crystal  space group  system  theory  remark  result
gaseous Hf(NH2)(NMe2)  -  name: amido(dimethylamido)hafnium  r2SCAN-D4//ωB97X-D3(BJ)  not checked against measurements  IE_v 5.93 eV; adiabatic ionization energy 5.66 eV
a-InGaZnO (In:Ga:Zn = 1:2:1)  -  Ga atom (with a share of the trapped electrons; neighbours O at 1.85, 1.87 and 1.95 Å; nearest metal In at 2.56 Å; 1.63 Å from the defect) at an O vacancy (charge 0; the missing O was bonded to 1 In, 2 Ga and 1 Zn; nearest metals Ga at 1.6 Å, In at 1.7 Å, Ga at 2.1 Å, Zn at 2.5 Å and Zn at 3.6 Å)  LAK ΔSCF on r2SCAN geometries  not checked against measurements; a learned potential made the glass  Ga 2p core-level binding energy shift relative to the Ga average in the defect-free film -0.77 eV
AlHBr2 adsorbed on Al-terminated γ-TiAl(110)  -  -  rev-vdW-DF2  this method missed its lab check on binding energies  harmonic Gibbs free energy of adsorption at 10 Pa and 200 °C -0.76 eV; harmonic Gibbs free energy of adsorption at 10 Pa and 300 °C -0.50 eV; harmonic Gibbs free energy of adsorption at 10 Pa and 400 °C -0.23 eV
amorphous In-Ga-Zn oxide (In:Ga:Zn = 2:1:3)  -  In atom (neighbours O at 2.07, 2.16, 2.26, 2.29 and 2.60 Å; nearest metal Zn at 2.97 Å; 1.76 Å from the defect) with the most spin in its sphere at an O vacancy (charge +1; the missing O was bonded to 2 In and 2 Zn; nearest metals In at 1.8 Å, Zn at 1.8 Å, Zn at 2.4 Å, In at 2.4 Å and Zn at 3.7 Å)  LAK on r2SCAN geometries  not checked against measurements; a learned potential made the glass; it may ionize in a larger cell; the isotropic part lacks core polarization; this form is never the stable one in HSE06  isotropic hyperfine constant A_iso of ¹¹⁵In 3304 MHz; smallest-magnitude principal value of the ¹¹⁵In hyperfine tensor 3216 MHz; ¹¹⁵In hyperfine coupling tensor principal component (intermediate in magnitude) 3220 MHz; A_max(¹¹⁵In) (hyperfine principal value of largest magnitude) 3477 MHz
the reaction SiCl3CH2CHCH2* → CH2CHCH2* + SiCl3* on Si-terminated IrSi(011) (axes b < a < c)  -  -  optB88-vdW//rev-vdW-DF2  the same calculation in rev-vdW-DF2 missed its lab check  barrier height from the adsorbed reactant to the transition state 1.41 eV; transition-state energy relative to the gas-phase reactant 0.12 eV
B-O hydrolysis step in acidic wet etching of B₂O₃ (modeled by the B(OH)₂-OB(OH)₂ cluster) with aqueous H₃O⁺  -  3 additional explicit H₂O, etchant at 1 mol L⁻¹, alternative pathway (associative) rather than the lowest found  r2SCAN-D4/SMD//B3LYP-D4  this method missed its lab check; probably too high, as the hydronium must stay beside the bond  overall free-energy barrier ΔG‡ (25 °C, largest climb from the reactants or any earlier minimum) 64.7 kJ/mol
the reaction Mo(CH3C(CH2)(CH3)N)((CH3)3CN)* → Mo((CH3)3CN)* + CH3C(CH2)(CH3)N* on Si-terminated tetragonal MoSi2(112)  -  -  harmonic transition-state theory on r2SCAN+rVV10//rev-vdW-DF2  the same calculation in rev-vdW-DF2 missed its lab check on barriers; the surface itself rearranges; a much lower path may exist; no saddle, and the path may rise further  log10 of the reverse rate coefficient in s⁻¹ per surface site at 300 °C, for unit coverages of the reacting species 2.3
the gas-phase dissociative electron attachment e⁻ + HfCl2(OH) → HfCl(OH)⁻ + Cl  -  -  PBE0-D3(BJ)//ωB97X-D3(BJ)  not checked against measurements  minimum energy thermochemically required for the reaction at 0 K 4.46 eV
an extra Mo atom in amorphous Zr2Al2O7  -  mean over cells' lowest sites  DD-PBE0 on r2SCAN geometries  not checked against measurements; a learned potential made the glass  (5+/6+) CTL above the VBM 1.40 eV; (4+/5+) CTL above the VBM 2.01 eV; (3+/4+) CTL above the VBM 2.89 eV; (2+/3+) CTL above the VBM 4.23 eV
zircon-type HfSiO₄  -  Hf vacancy (VHf), charge +1, spin 1/2, about C1 symmetry, nucleus: O with 1 Si at 1.60 Å and 2 Hf at 2.14 to 2.29 Å, 2.76 Å from the atom with the most spin  HSE06 hybrid DFT  the state is in doubt  principal component of A(¹⁷O) with the smallest absolute value 2.94 MHz; ¹⁷O principal hyperfine coupling constant (middle by magnitude) 3.09 MHz; ¹⁷O A-tensor eigenvalue of largest magnitude -11.1 MHz; core spin-polarisation contribution to A_iso(¹⁷O) 3.70 MHz
interstitial H in amorphous In-Ga oxide (In:Ga = 1:1)  -  180-atom sample no. 7, Fermi level at the conduction band minimum, against ½H2  HSE06 hybrid DFT  a learned potential made the glass; not checked against measurements; includes a lasting rearrangement of the glass  lowest formation energy over all sites for a hydroxyl next to two trapped electrons at charge -1 -0.09 eV
bare W(110)  -  reaction Hf(NMe2)4 → C8H23HfN4* + H* (by C-H scission; Hf(NMe2)4 = tetrakis(dimethylamido)hafnium) at a full inhibitor layer of bis(dimethylamino)dimethylsilane (bound by SiMe2(NMe2)2 → SiC4H12N* + C2H6N*; 1.3 per nm²), 1.48 nm² cell, gas at 10 Pa  transition-state theory on rev-vdW-DF2//r2SCAN+rVV10  not checked against measurements; an unconfirmed saddle; the inhibitors move aside, over an unknown barrier; with estimated vibrations  Arrhenius parameter E_a for the rate constant from the adsorbed state at 250 °C 1.47 eV; base-10 logarithm of the unimolecular rate constant from the adsorbed state in s⁻¹ at 250 °C -5.7; log10(k_−1/s⁻¹) for the reverse step at 250 °C 8.0; base-10 logarithm of the reactive sticking coefficient, 250 °C -19.7
interstitial H near the interface of SiO₂ on Si₀.₇₅Ge₀.₂₅(001) strained to Si  -  within amorphous SiO₂, 0.4 Å off interface 1, attached to 1 Si in charge state q = +1, to 1 Si in charge state q = -1  HISS  one site in one model; includes a wider rearrangement of the stack; the same calculation in HSE06 missed its lab check  ε(+1/-1) − E_VBM, Si₀.₇₅Ge₀.₂₅ 1.02 eV
loss of one Cl atom from adsorbed Nb(CH₃)₂Cl to the surface, forming Nb(CH₃)₂* and Cl*, on Si-terminated NbSi₂(101̄2)  -  -  harmonic transition-state theory on RPBE//rev-vdW-DF2  the surface itself rearranges  log10(k_1/s⁻¹), forward step, T = 200 °C 7.6; log10(k_1/s⁻¹), forward step, T = 300 °C 8.6; log10(k_1/s⁻¹), forward step, T = 400 °C 9.4
TiPdGe  Pnma  r2SCAN-relaxed structure, b < a < c  PBEsol + Boltzmann transport with a constant mean free path  the same calculation in r2SCAN missed its lab check  single-band carrier concentration at 295 K from the absolute value of the mean R_H 0.180 ×10²² cm⁻³; ratio of Hall mobility to mean free path (in nm) at 295 K 2.76 cm² V⁻¹ s⁻¹
free-standing (111) slab of polar orthorhombic (Pca21) ZrO₂ with 5 cation layers  -  polar axis along c, 3 HCl adsorbed on each surface per 46 Å² cell  one-shot HSE06 on r2SCAN+rVV10 orbitals and geometries  not checked against measurements  ΔE_bulk of the parent phase relative to the m-phase (P21/c) 62.4 meV per cation
halite-type Al₀.₇₅Sc₀.₂₅N with boron replacing 8.33% of the host cations  -  relaxed lattice parameters and positions (zero stress), one Al₃₂Sc₁₂B₄N₄₈ SQS, no configurational averaging  HSE06 on r2SCAN+rVV10 geometries  not checked against measurements  VBM relative to wurtzite, aligned at the anions -0.06 eV; ΔCBM vs. wurtzite, anion alignment -0.32 eV
polar Pca2₁ phase of Hf₀.₅Zr₀.₅O₂ with 6.25 cat.% Lu and compensating vacancies on 1.56% of O sites  -  biaxially strained (-2%) (001) film, one Hf₁₅Zr₁₅Lu₂O₆₃ special quasi-random supercell, monodomain state, direction 1 the long axis and direction 3 the polar axis, with P measured from fluorite  DFT-LDA  not checked against measurements  elastic constant C11 449 GPa; elastic constant C22 401 GPa; elastic constant C33 423 GPa; elastic constant C23 156 GPa; elastic constant C13 157 GPa; elastic constant C12 214 GPa
I  Immm  r2SCAN-relaxed structure, a < b < c  GGA-PBEsol  without dispersion, so weakly bound layers or chains may lie too far apart; the lattice has imaginary phonons at 295 K in one or more functionals  resistivity–mean free path product for transport along a, constant-λ approximation 7.56 ×10⁻¹⁶ Ω m²; product of bulk resistivity and electron mean free path for current along b, with constant mean free path 19.2 ×10⁻¹⁶ Ω m²; ρ₀λ product along c (constant mean free path approximation) 1980 ×10⁻¹⁶ Ω m²; ρ×λ figure of merit (constant mean free path, from the isotropic average of the conductivity tensor) 16.2 ×10⁻¹⁶ Ω m²
a-InGaZnO (In:Ga:Zn = 4:1:1)  -  In atom (bonded to 6 O at 2.06 to 2.39 Å), sample 2, generated by quenching, no defect introduced  r2SCAN with semicore states  such values missed their lab check, which had only other elements; a learned potential made the glass  ¹¹⁵In quadrupolar coupling constant C_Q -191 MHz
bare amorphous InGaZnO4  -  In atom (bonded to 3 Cl, and to 2 O of the surface) of intact adsorbed InCl3, coverage 0.86 per nm²  r2SCAN on r2SCAN+rVV10 geometries  one small patch, and a learned potential made the glass  initial-state Bader charge of In (no core hole) 1.77 e; QTAIM charge of In in the presence of the core hole, including the hole's charge 2.15 e; increase in the adsorbate's Bader electron population with the core hole (an overestimate of the charge transfer) 0.28
clean Si-Co-Si trilayer-terminated CoSi₂(111)  -  surface Si atom (bonded to 3 Co and 3 Si, and to N of the adsorbate; 0.1 Å below the adsorbate-free surface's top heavy atom) beside intact adsorbed NH3, adsorbed at an areal density of 0.91/nm²  PBEsol ΔSCF on r2SCAN+rVV10 geometries  its lab check passed, but had no case like this  Si 2p3/2 XPS peak position on a Fermi-referenced binding-energy scale calibrated with one measured line 99.74 eV; silicon 2p3/2 core-electron binding energy shift (ΔCEBE) from the same level in the substrate 0.16 eV
the gas-phase silylation TiCl4 + Si2Cl6 → Ti(SiCl3)Cl3 + SiCl4  -  -  ωB97X-D3(BJ)  -  length of the new titanium–silicon bond in the first reaction product 2.50 angstrom; Mayer bond order (MBO) of the newly formed Ti–Si bond in the first product 0.92; Hirshfeld charge q(Ti) in the first product 0.35 e; distance between the newly bonded Si and Cl atoms in the second product 2.02 angstrom; Mayer's bond order for the new silicon-chlorine bond in the second-listed product 1.25; Hirshfeld charge on Si in the second product 0.34 e
B in place of one Pt atom in the top plane of the Pt(111) surface  -  B relaxes off the site  rev-vdW-DF2  this method missed its lab check on pure metals  formation energy of substitutional B at the Pt site relative to BH₃(g) − 3/2 H₂(g) and Pt(s) -1.02 eV; seg. energy (ref. like site at depth 4.6 Å, negative favors this site) -0.12 eV
vacancy-compensated Cr-doped Hf₀.₅Zr₀.₅O₂ (monoclinic, P21/c) with 6.25% Cr on cation sites and 1.56% vacancies on O sites  -  relaxed lattice parameters and positions (zero stress), one Hf₁₅Zr₁₅Cr₂O₆₃ SQS, no configurational averaging  r2SCAN meta-GGA  not checked against measurements  calculated bandgap energy (counting any defect levels) 2.25 eV
alpha-Si₃N₄  -  Be dopant on a Si site (BeSi), at the 6c position, 4 × N at ⟨d⟩ = 1.73 Å  DD-RSH-CAM  -  acceptor ionization energy (1-/0) 1.52 eV; (1-/0) CTL below the CBM 5.73 eV; (2-/1-) CTL above the VBM 2.37 eV; (2-/1-) CTL below the CBM 4.88 eV
addition reaction WO₂Cl₂ + H₂ → W(OH)₂Cl₂ in the gas phase  -  -  PBE0-D3(BJ)//ωB97X-D3(BJ)  not checked against measurements; strong spin-orbit coupling is left out  enthalpy change of the reaction at 298 K 93.6 kJ/mol
scandium replacing gallium paired with a vacancy of nitrogen at the 180-degree domain wall on (213̄0) in wurtzite GaN  -  IDB* wall with one kink per 2.5 unit cells, moving by kink propagation, q = +1, defect sites (0.333, 0.667, 0) and (-0.333, 0.333, 0) in the non-polar parent cell, wall area per defect 87 Å²  r2SCAN on r2SCAN+rVV10 geometries  not checked against measurements; uncorrected for its images' field, which can attract the wall  binding energy of the defect to the domain wall, positive for attraction 0.463 eV; absolute difference in defect energy between the two domains 0.000 eV
Si at the Σ3(111)[11̄0] coherent twin boundary in fcc Rh  -  solute in place of Rh, solute density per area 5.33 nm⁻²  r2SCAN meta-GGA  -  minimum Si-Rh internuclear distance 2.62 angstrom; Bader charge q_B of the Si impurity 0.65 e; expansion normal to the boundary relative to the clean boundary -0.08 angstrom
gaseous CF3CH2CF3  -  name: 1,1,1,3,3,3-hexafluoropropane  CCSD(T)//ωB97X-D3(BJ)  not checked against measurements; the ion is at best metastable  adiabatic electron affinity (AEA) for forming the rearranged anion -0.58 eV; E(neutral) − E(anion) at the rearranged anion geometry 3.18 eV
wurtzite Al0.75Sc0.25N with Ga on 8.33% of the cation sites  -  stress-free, one quasi-random Al32Sc12Ga4N48 cell  HSE06 hybrid DFT  the same calculation in r2SCAN+rVV10 missed its lab check  squared thickness-mode coupling factor k_t² 14.6 %
Ru(c-CCHCHCHCH)(C₂H₅)(CO)₂* → Ru(C₂H₅)(CO)₂* + c-CCHCHCHCH* on Ru(0001)  -  -  optB88-vdW//rev-vdW-DF2  the same calculation in rev-vdW-DF2 missed its lab check; a ligand is bound by another atom than usual  barrier height from the adsorbed reactant to the transition state 1.17 eV